Simulation summary

| compound | symmetry | system | method | remark | magnetic moment [μB per atom] |
|---|---|---|---|---|---|
| SnAlFe14 | Cmmm, no. 65 | - | DFT (r2SCAN) | - | 2.29 |
| brucite-type H2NiO2 | - | - | rev-vdW-DF2 | - | 0.40 |
| InPd4Mn3 | I4/mmm, no. 139 | at 4 GPa | DFT (r2SCAN) | not the ground state | 1.71 |
| RuSr2LiO6 | I4/m, no. 87 | - | DFT (LDA) | - | 0.00 |